Computed values

crystal & method & remark & result \\
\hline
I-transfer step from adsorbed CH$_{3}$CHI to the Cu(111) surface, CH$_{3}$CHI* → CH$_{3}$CH* + I* & r²SCAN+rVV10//rev-vdW-DF2 & the same calculation in rev-vdW-DF2 missed its lab check & forward activation barrier from the adsorbed reactant 0.07 eV \\
the reaction Al(CH3)2ClI* → Al(CH3)2Cl* + I* on Al-terminated Al3Ti(110) & RPBE//rev-vdW-DF2 & - & forward activation barrier from the adsorbed reactant 0.59 eV \\
PH$_{2}$* dissociation to PH* and H* on NiSi(010) with mixed Ni/Si termination (indexed with b < a < c) & r²SCAN+rVV10//rev-vdW-DF2 & the same calculation in rev-vdW-DF2 missed its lab check & forward activation barrier from the adsorbed reactant 0.08 eV \\
the reaction NHNH* → NHN* + H* on W(110) & r²SCAN+rVV10//rev-vdW-DF2 & the same calculation in rev-vdW-DF2 missed its lab check & forward activation barrier from the adsorbed reactant 1.20 eV; transition-state energy relative to the gas-phase reactant -3.05 eV \\
surface decomposition of SiBrI$_{3}$* to SiBrI$_{2}$* + I* on the Si termination of TaSi$_{2}$(10-12) & optB88-vdW//rev-vdW-DF2 & the same calculation in rev-vdW-DF2 missed its lab check & forward activation barrier from the adsorbed reactant 0.14 eV; transition-state energy relative to the gas-phase reactant -0.68 eV \\
the reaction C2H4* → CH2CH* + H* on Co/Si-terminated CoSi2(110) & rev-vdW-DF2 & this method missed its lab check & forward activation barrier from the adsorbed reactant 1.07 eV; transition-state energy relative to the gas-phase reactant -0.35 eV \\
B–F bond cleavage in adsorbed BF on Ru(0001), leaving B* and F* & optB88-vdW//rev-vdW-DF2 & the same calculation in rev-vdW-DF2 missed its lab check & forward activation barrier from the adsorbed reactant 1.99 eV \\
reaction CH* → C* + H* on Si-terminated MnP-type RhSi(011) (axes b < a < c) & r²SCAN+rVV10//rev-vdW-DF2 & the same calculation in rev-vdW-DF2 missed its lab check & forward activation barrier from the adsorbed reactant 1.54 eV \\
O-transfer step from adsorbed IrO$_{3}$ to the Ir(111) surface, IrO$_{3}$* → IrO$_{2}$* + O* & rev-vdW-DF2 & this method missed its lab check & forward activation barrier from the adsorbed reactant 0.30 eV \\
reaction Ti(HN(CH3)2)(N(CH3)2)2(NH2)(Cp)* → Ti(N(CH3)2)2(NH2)(Cp)* + HN(CH3)2* on N/Ti-terminated TiN(100) & optB88-vdW//rev-vdW-DF2 & the same calculation in rev-vdW-DF2 missed its lab check & forward activation barrier from the adsorbed reactant 0.02 eV \\
the reaction Al(CH3)2Cl* → Al(CH3)Cl* + CH3* on Ni(111) & optB88-vdW//rev-vdW-DF2 & the same calculation in rev-vdW-DF2 missed its lab check; a bond is so stretched that an adsorbate may be little more than its pieces; a pose with a barely broken bond is lower; it probably has a faster way to split & forward activation barrier from the adsorbed reactant 0.00 eV \\
the reaction Ir(CH2CHCH2)* → Ir* + CH2CHCH2* on Al/Ir-terminated IrAl(110) & rev-vdW-DF2 & this method missed its lab check; DFT didn't follow the whole path & forward activation barrier from the adsorbed reactant 1.49 eV \\